r2SCAN shifted to the HSE06 gap predicts that strontium lead oxide (Sr4PbO5) (No. 79) has a direct absorption onset at α = 1 μm⁻¹ of 4.04 eV, a calculated excess of the optical onset over the energy gap of 0.27 eV, a direct absorption onset at α = 10 μm⁻¹ of 4.06 eV, a linear absorption coefficient (direct transitions, 589 nm) of 0.00 per μm and an ideal PCE at 0.5 μm absorber thickness (direct transitions only) of 0.0 %.

r2SCAN+rVV10 shifted to the HSE06 gap gives C9H10ClN3O5Ru (No. 2) a direct absorption onset at α = 1 μm⁻¹ of 3.59 eV, a calculated excess of the optical onset over the energy gap of 0.02 eV, a direct absorption onset at α = 10 μm⁻¹ of 3.59 eV, a linear absorption coefficient (direct transitions, 589 nm) of 0.00 per μm and an ideal PCE at 0.5 μm absorber thickness (direct transitions only) of 0.9 %.

r2SCAN+rVV10 shifted to the HSE06 gap predicts that Rb3TaTeSe3 (No. 160) has a direct absorption onset at α = 1 μm⁻¹ of 2.88 eV, a calculated excess of the optical onset over the energy gap of 0.01 eV, a direct absorption onset at α = 10 μm⁻¹ of 3.07 eV, a linear absorption coefficient (direct transitions, 589 nm) of 0.00 per μm and an ideal PCE at 0.5 μm absorber thickness (direct transitions only) of 6.0 %.

r2SCAN+rVV10 shifted to the HSE06 gap gives C16H11FO4 (P-1) a direct absorption onset at α = 1 μm⁻¹ of 2.85 eV, a calculated excess of the optical onset over the energy gap of 0.00 eV, a direct absorption onset at α = 10 μm⁻¹ of 2.98 eV, a linear absorption coefficient (direct transitions, 589 nm) of 0.00 per μm and an ideal PCE at 0.5 μm absorber thickness (direct transitions only) of 6.3 %.

r2SCAN+rVV10 shifted to the HSE06 gap gives C7H4ONBr (P21) a direct absorption onset at α = 1 μm⁻¹ of 3.50 eV, a calculated excess of the optical onset over the energy gap of 0.00 eV, a direct absorption onset at α = 10 μm⁻¹ of 3.54 eV, a linear absorption coefficient (direct transitions, 589 nm) of 0.00 per μm and an ideal PCE at 0.5 μm absorber thickness (direct transitions only) of 1.2 %.

r2SCAN+rVV10 shifted to the HSE06 gap predicts that cadmium tetrabromoaluminate (CdAl2Br8) (No. 12) has a direct absorption onset at α = 1 μm⁻¹ of 4.59 eV, a calculated excess of the optical onset over the energy gap of 0.23 eV, a direct absorption onset at α = 10 μm⁻¹ of 4.94 eV, a linear absorption coefficient (direct transitions, 589 nm) of 0.00 per μm and an ideal PCE at 0.5 μm absorber thickness (direct transitions only) of 0.0 %.

r2SCAN shifted to the HSE06 gap with spin–orbit coupling predicts that Fr3LuF6 (I4/m) has a direct absorption onset at α = 1 μm⁻¹ of 7.95 eV, a calculated excess of the optical onset over the energy gap of 1.35 eV, a direct absorption onset at α = 10 μm⁻¹ of 9.34 eV, a linear absorption coefficient (direct transitions, 589 nm) of 0.00 per μm and an ideal PCE at 0.5 μm absorber thickness (direct transitions only) of 0.0 %.

r2SCAN shifted to the HSE06 gap gives barium zinc fluoride (Ba6Zn7F26) (No. 12) a direct absorption onset at α = 1 μm⁻¹ of 8.15 eV, a calculated excess of the optical onset over the energy gap of 1.17 eV, a direct absorption onset at α = 10 μm⁻¹ of 8.81 eV, a linear absorption coefficient (direct transitions, 589 nm) of 0.00 per μm and an ideal PCE at 0.5 μm absorber thickness (direct transitions only) of 0.0 %.

r2SCAN shifted to the HSE06 gap with spin–orbit coupling gives Na2AgBiBr6 (R3) a direct absorption onset at α = 1 μm⁻¹ of 2.84 eV, a calculated excess of the optical onset over the energy gap of 0.23 eV, a direct absorption onset at α = 10 μm⁻¹ of 2.89 eV, a linear absorption coefficient (direct transitions, 589 nm) of 0.00 per μm and an ideal PCE at 0.5 μm absorber thickness (direct transitions only) of 5.9 %.

r2SCAN+rVV10 shifted to the HSE06 gap predicts that C14H13Cl2NO3 (No. 2) has a direct absorption onset at α = 1 μm⁻¹ of 3.31 eV, a calculated excess of the optical onset over the energy gap of 0.00 eV, a direct absorption onset at α = 10 μm⁻¹ of 3.37 eV, a linear absorption coefficient (direct transitions, 589 nm) of 0.00 per μm and an ideal PCE at 0.5 μm absorber thickness (direct transitions only) of 1.8 %.

r2SCAN+U+rVV10 shifted to the HSE06 gap gives cesium lithium molybdenum chloride (Cs2LiMoCl6) (No. 166) a direct absorption onset at α = 1 μm⁻¹ of 3.83 eV, a calculated excess of the optical onset over the energy gap of 0.21 eV, a direct absorption onset at α = 10 μm⁻¹ of 5.00 eV, a linear absorption coefficient (direct transitions, 589 nm) of 0.00 per μm and an ideal PCE at 0.5 μm absorber thickness (direct transitions only) of 0.2 %.

r2SCAN+U shifted to the HSE06 gap predicts that Na2CoV2O4F6·2H2O (No. 14) has a direct absorption onset at α = 1 μm⁻¹ of 3.51 eV, a calculated excess of the optical onset over the energy gap of 0.11 eV, a direct absorption onset at α = 10 μm⁻¹ of 3.87 eV, a linear absorption coefficient (direct transitions, 589 nm) of 0.00 per μm and an ideal PCE at 0.5 μm absorber thickness (direct transitions only) of 1.2 %.

r2SCAN+rVV10 shifted to the HSE06 gap gives C2H6MnO6P2 (P-1) a direct absorption onset at α = 1 μm⁻¹ of 6.95 eV, a calculated excess of the optical onset over the energy gap of 1.31 eV, a direct absorption onset at α = 10 μm⁻¹ of 8.30 eV, a linear absorption coefficient (direct transitions, 589 nm) of 0.00 per μm and an ideal PCE at 0.5 μm absorber thickness (direct transitions only) of 0.0 %.

r2SCAN+rVV10 shifted to the HSE06 gap predicts that KTlSr2Br6 (R3) has a direct absorption onset at α = 1 μm⁻¹ of 5.07 eV, a calculated excess of the optical onset over the energy gap of 0.03 eV, a direct absorption onset at α = 10 μm⁻¹ of 5.46 eV, a linear absorption coefficient (direct transitions, 589 nm) of 0.00 per μm and an ideal PCE at 0.5 μm absorber thickness (direct transitions only) of 0.0 %.

r2SCAN+U shifted to the HSE06 gap predicts that sodium iron aluminum oxide (Na4FeAl3O8) (No. 1) has a direct absorption onset at α = 1 μm⁻¹ of 5.19 eV, a calculated excess of the optical onset over the energy gap of 0.32 eV, a direct absorption onset at α = 10 μm⁻¹ of 5.29 eV, a linear absorption coefficient (direct transitions, 589 nm) of 0.00 per μm and an ideal PCE at 0.5 μm absorber thickness (direct transitions only) of 0.0 %.

r2SCAN shifted to the HSE06 gap predicts that Na4Y3BiO8 (R-3m) has a direct absorption onset at α = 1 μm⁻¹ of 4.57 eV, a calculated excess of the optical onset over the energy gap of 0.32 eV, a direct absorption onset at α = 10 μm⁻¹ of 4.61 eV, a linear absorption coefficient (direct transitions, 589 nm) of 0.00 per μm and an ideal PCE at 0.5 μm absorber thickness (direct transitions only) of 0.0 %.

r2SCAN shifted to the HSE06 gap gives LiSr3RuO6 (R-3c) a direct absorption onset at α = 1 μm⁻¹ of 2.93 eV, a calculated excess of the optical onset over the energy gap of 0.00 eV, a direct absorption onset at α = 10 μm⁻¹ of 3.03 eV, a linear absorption coefficient (direct transitions, 589 nm) of 0.00 per μm and an ideal PCE at 0.5 μm absorber thickness (direct transitions only) of 4.5 %.

r2SCAN+rVV10 shifted to the HSE06 gap predicts that XeF2 (I4/mmm) has a direct absorption onset at α = 1 μm⁻¹ of 4.73 eV, a calculated excess of the optical onset over the energy gap of 0.45 eV, a direct absorption onset at α = 10 μm⁻¹ of 6.43 eV, a linear absorption coefficient (direct transitions, 589 nm) of 0.00 per μm and an ideal PCE at 0.5 μm absorber thickness (direct transitions only) of 0.0 %.

r2SCAN shifted to the HSE06 gap predicts that TlGaO2 (Ima2) has a direct absorption onset at α = 1 μm⁻¹ of 3.39 eV, a calculated excess of the optical onset over the energy gap of 0.13 eV, a direct absorption onset at α = 10 μm⁻¹ of 3.79 eV, a linear absorption coefficient (direct transitions, 589 nm) of 0.00 per μm and an ideal PCE at 0.5 μm absorber thickness (direct transitions only) of 1.7 %.

r2SCAN shifted to the HSE06 gap gives LaBS3O12 (C2/c) a direct absorption onset at α = 1 μm⁻¹ of 7.59 eV, a calculated excess of the optical onset over the energy gap of 0.01 eV, a direct absorption onset at α = 10 μm⁻¹ of 7.69 eV, a linear absorption coefficient (direct transitions, 589 nm) of 0.00 per μm and an ideal PCE at 0.5 μm absorber thickness (direct transitions only) of 0.0 %.

r2SCAN+rVV10 shifted to the HSE06 gap gives C26H32N4O8Zn (No. 2) a direct absorption onset at α = 1 μm⁻¹ of 3.74 eV, a calculated excess of the optical onset over the energy gap of 0.39 eV, a direct absorption onset at α = 10 μm⁻¹ of 4.54 eV, a linear absorption coefficient (direct transitions, 589 nm) of 0.00 per μm and an ideal PCE at 0.5 μm absorber thickness (direct transitions only) of 0.6 %.

r2SCAN shifted to the HSE06 gap predicts that potassium hexafluorotechnetate(IV) (K2TcF6) (No. 136) has a direct absorption onset at α = 1 μm⁻¹ of 7.30 eV, a calculated excess of the optical onset over the energy gap of 2.79 eV, a direct absorption onset at α = 10 μm⁻¹ of 7.67 eV, a linear absorption coefficient (direct transitions, 589 nm) of 0.00 per μm and an ideal PCE at 0.5 μm absorber thickness (direct transitions only) of 0.0 %.

r2SCAN shifted to the HSE06 gap predicts that tantalum borate (TaBO4) (No. 141) has a direct absorption onset at α = 1 μm⁻¹ of 5.43 eV, a calculated excess of the optical onset over the energy gap of 0.18 eV, a direct absorption onset at α = 10 μm⁻¹ of 5.75 eV, a linear absorption coefficient (direct transitions, 589 nm) of 0.00 per μm and an ideal PCE at 0.5 μm absorber thickness (direct transitions only) of 0.0 %.

r2SCAN+rVV10 shifted to the HSE06 gap gives Cs2HfIBr5 (I4mm) a direct absorption onset at α = 1 μm⁻¹ of 3.75 eV, a calculated excess of the optical onset over the energy gap of 0.02 eV, a direct absorption onset at α = 10 μm⁻¹ of 4.11 eV, a linear absorption coefficient (direct transitions, 589 nm) of 0.00 per μm and an ideal PCE at 0.5 μm absorber thickness (direct transitions only) of 0.4 %.

r2SCAN+rVV10 shifted to the HSE06 gap gives Cs2GeOS2 (No. 12) a direct absorption onset at α = 1 μm⁻¹ of 4.41 eV, a calculated excess of the optical onset over the energy gap of 0.32 eV, a direct absorption onset at α = 10 μm⁻¹ of 4.81 eV, a linear absorption coefficient (direct transitions, 589 nm) of 0.00 per μm and an ideal PCE at 0.5 μm absorber thickness (direct transitions only) of 0.0 %.

r2SCAN shifted to the HSE06 gap gives lead perrhenate (PbRe2O8) (No. 157) a direct absorption onset at α = 1 μm⁻¹ of 5.05 eV, a calculated excess of the optical onset over the energy gap of 0.00 eV, a direct absorption onset at α = 10 μm⁻¹ of 5.15 eV, a linear absorption coefficient (direct transitions, 589 nm) of 0.00 per μm and an ideal PCE at 0.5 μm absorber thickness (direct transitions only) of 0.0 %.

r2SCAN shifted to the HSE06 gap gives Na2ZnPtO4 (P2/m) a direct absorption onset at α = 1 μm⁻¹ of 3.33 eV, a calculated excess of the optical onset over the energy gap of 0.72 eV, a direct absorption onset at α = 10 μm⁻¹ of 4.48 eV, a linear absorption coefficient (direct transitions, 589 nm) of 0.00 per μm and an ideal PCE at 0.5 μm absorber thickness (direct transitions only) of 1.4 %.

r2SCAN+U shifted to the HSE06 gap gives cerium aluminum vanadium oxide (Ce2AlVO6) (No. 14) a direct absorption onset at α = 1 μm⁻¹ of 2.80 eV, a calculated excess of the optical onset over the energy gap of 0.13 eV, a direct absorption onset at α = 10 μm⁻¹ of 2.94 eV, a linear absorption coefficient (direct transitions, 589 nm) of 0.00 per μm and an ideal PCE at 0.5 μm absorber thickness (direct transitions only) of 5.3 %.

r2SCAN+rVV10 shifted to the HSE06 gap predicts that KSbBr4 (No. 15) has a direct absorption onset at α = 1 μm⁻¹ of 3.61 eV, a calculated excess of the optical onset over the energy gap of 0.00 eV, a direct absorption onset at α = 10 μm⁻¹ of 3.66 eV, a linear absorption coefficient (direct transitions, 589 nm) of 0.00 per μm and an ideal PCE at 0.5 μm absorber thickness (direct transitions only) of 0.9 %.

r2SCAN+rVV10 shifted to the HSE06 gap gives NaPbBr2Cl (Cmcm) a direct absorption onset at α = 1 μm⁻¹ of 4.42 eV, a calculated excess of the optical onset over the energy gap of 0.19 eV, a direct absorption onset at α = 10 μm⁻¹ of 4.78 eV, a linear absorption coefficient (direct transitions, 589 nm) of 0.00 per μm and an ideal PCE at 0.5 μm absorber thickness (direct transitions only) of 0.0 %.

r2SCAN shifted to the HSE06 gap gives K2LiPaO4 (P2/m) a direct absorption onset at α = 1 μm⁻¹ of 5.67 eV, a calculated excess of the optical onset over the energy gap of 0.67 eV, a direct absorption onset at α = 10 μm⁻¹ of 6.32 eV, a linear absorption coefficient (direct transitions, 589 nm) of 0.00 per μm and an ideal PCE at 0.5 μm absorber thickness (direct transitions only) of 0.0 %.

r2SCAN shifted to the HSE06 gap predicts that thallium strontium neptunium fluoride (Tl2SrNpF8) (No. 47) has a direct absorption onset at α = 1 μm⁻¹ of 3.91 eV, a calculated excess of the optical onset over the energy gap of 0.45 eV, a direct absorption onset at α = 10 μm⁻¹ of 6.61 eV, a linear absorption coefficient (direct transitions, 589 nm) of 0.00 per μm and an ideal PCE at 0.5 μm absorber thickness (direct transitions only) of 0.4 %.